Simulation summary

| compound | space group | system | theory | remark | result |
|---|---|---|---|---|---|
| Ni2AgTe3 | P-3m1 | S substituting for Te, 1 in 18 | HSE06 hybrid DFT | - | density of states within about 0.4 eV of the Fermi level 0.176 states/eV per atom |
| Zr₂ZnIn | I4/mmm | (1 0 0) facet, d_slab = 4.3 Å | HSE06 hybrid DFT | - | density of states within about 0.2 eV of the Fermi level 1.165 states/eV per atom |
| TiIr₆Rh | Fm3̄m | iron incorporated on the rhodium sublattice (FeRh), site fraction 1/4 | GGA-PBEsol | doubtful | net spin moment of the cell 1.399 μB |
| Mg₂Y₃Au₃Zn | Amm2 | - | optB88-vdW | - | density of states within about 0.2 eV of the Fermi level 0.732 states/eV per atom |
| NbVF₆ | Fm3̄m | neutral niobium vacancy (Vac_Nb), supercell of 32 atoms | r2SCAN meta-GGA | not the ground state | mean outward shift of the defect site's first shell of neighbours 0.276 Å; largest shift of a host atom 0.276 Å |
| Ta4Ru | I4/m | (100) surface, 3.6 Å film | mBEEF | - | work function 4.05 eV |
| BaCoGe | P4/nmm | (1 0 1) facet, d_slab = 14.8 Å | PET-OMat-S (machine-learned potential) | - | surface energy 0.50 J/m² |
| Ru₅NiAl₆ | P4/mmm | - | r2SCAN+rVV10 | - | density of states within about 0.4 eV of the Fermi level 0.602 states/eV per atom |
| M-type LuTaO4 | C2/c | Re substituting for Lu, 25% Re | HSE06 hybrid DFT | - | calculated widest gap near the Fermi level 2.458 eV; calculated gap between filled and empty levels 1.565 eV; net spin moment of the cell 2 μB |
| Pd6S | P-31c | Pt substituting for Pd, 1 in 36 | DFT-LDA | - | density of states within about 0.4 eV of the Fermi level 0.679 states/eV per atom |
| Sr₅Ga₅Bi | P6̄m2 | - | r2SCAN+SOC | - | density of states within about 0.4 eV of the Fermi level 0.275 states/eV per atom |
| Ba2Ag2Cu2SeS3 | Cm | - | HSE06 hybrid DFT | - | calculated band gap 2.06 eV |
| Ca₂Zn₃Al | Cm | (0 1 0) facet, d_slab = 4.5 Å | r2SCAN meta-GGA | - | work function 3.20 eV |
| NbMoAg₂Al₄ | Pmm2 | neutral molybdenum-on-aluminum antisite defect (MoAl) (site 4 of 4), supercell of 32 atoms | r2SCAN+SOC | - | density of states within about 0.4 eV of the Fermi level 0.589 states/eV per atom |
| Sr₄IrO₆ | R3̄c | - | optPBE-vdW | - | calculated widest gap near the Fermi level 2.265 eV; calculated gap between filled and empty levels 0.000 eV |
| V₂NbWTe₈ | Pmm2 | - | r2SCAN+rVV10 | - | net moment 0.14 μB per atom |
| HfFe₆Sn₆ | P6/mmm | (101̄1) facet, d_slab = 4.1 Å | GGA-PBEsol | not the ground state | surface energy 1.25 J/m² |
| Ta₄Ti₂SnPb | C2 | - | BEEF-vdW | doubtful: it includes the strain energy of another functional's geometry | energy of formation 0.08 eV per atom |
| RbK3In4Sb4H4 | R3m | - | AM05 | doubtful: it includes the strain energy of another functional's geometry | energy of mixing from KInSbH and RbInSbH in the R3m structure 0.263 meV/atom |
| TaNbNi | Fddd | - | GGA-PBEsol | - | density of states within about 0.4 eV of the Fermi level 1.038 states/eV per atom |
| ScTiIrCo | F4̄3m | tungsten incorporated on the titanium sublattice (WTi), site fraction 1/8 | GGA-PBEsol | - | lattice constant a 6.170 Å; mean distance from the doped site to its 8 nearest neighbours 2.653 Å; change in volume per atom 0.229 % |
| Y₃Zn₂Ga₄ | C2/m | tantalum incorporated on the yttrium sublattice (TaY) (site 2 of 2), site fraction 1/9 | r2SCAN meta-GGA | - | density of states within about 0.4 eV of the Fermi level 0.421 states/eV per atom |
| ZrRuAl | P31m | neutral zirconium-on-aluminum antisite defect (ZrAl), supercell of 27 atoms | SCAN | - | density of states within about 0.4 eV of the Fermi level 0.627 states/eV per atom |
| BaSrS₁₂ | C2 | - | GGA-PBEsol | - | energy of formation -0.56 eV per atom |
| Ta₂W₂Se₇Te | Pm | iron incorporated on the tantalum sublattice (FeTa) (next to 5 Se and 1 Te), site fraction 1/4 | rVV10 | doubtful | net spin moment of the cell 0.542 μB |
| Ag5Cu6Al | Cm | neutral Ag-on-Cu antisite (site 1 of 6), 36-atom cell, from the pure elements | GGA-PBEsol | - | defect formation energy 0.31 eV |
| Pb₇S₂Te₅ | P1̄ | aluminum incorporated on the lead sublattice (AlPb) (next to 6 Te), site fraction 1/14 | optB88-vdW | - | calculated widest gap near the Fermi level 0.637 eV; calculated gap between filled and empty levels 0.000 eV |
| PtPd4Se8 | R-3m | - | MACE-MPA-0 (machine-learned potential) | - | energy of formation -0.24 eV per atom |
| In2Ga3P5 | C2 | Cd substituting for Ga (site 2 of 2), 16.7% Cd | r2SCAN meta-GGA | - | lattice constant a 12.73 Å; lattice constant b 5.670 Å; lattice constant c 8.969 Å; mean distance from the doped site to its 4 nearest neighbours 2.529 Å; change in volume per atom 2.111 % |
| Pd₂ZnIn | Fm3̄m | - | r2SCAN meta-GGA | - | energy of formation -0.56 eV per atom |
| CaLaZnIn | - | (110) thin film, slab thickness of about 8 Å | HSE06 hybrid DFT | - | calculated band gap 0.00 eV |
| TiNb | I4/mmm | - | r2SCAN meta-GGA | - | lattice constant a 4.652 Å; lattice constant c 12.97 Å |